Simulation summary

The (010) surface of NbMo4 (Fmmm, no. 69) (9.0 Å thick) was studied in HSE06 (remark: doubtful: it includes the strain energy of another functional's geometry), where its surface energy per unit area equals 3.09 J/m^2.
Within BEEF-vdW, the (100) surface of Pd8SnAs2 (P-1, no. 2) (4.5 Å thick) (remark: doubtful: it includes the strain energy of another functional's geometry) is found to have a surface energy per unit area of 1.03 J/m^2.
Within LDA, the (010) surface of Pb3CdSSe3 (Cm, no. 8) (8.4 Å thick) (remark: doubtful: it includes the strain energy of another functional's geometry) is found to have a surface energy per unit area of 0.43 J/m^2.
The (010) surface of PtPdTeSe3 (Pc, no. 7) (18.0 Å thick) was studied in rev-vdW-DF2 (remark: doubtful: it includes the strain energy of another functional's geometry), where its surface energy per unit area equals 0.76 J/m^2.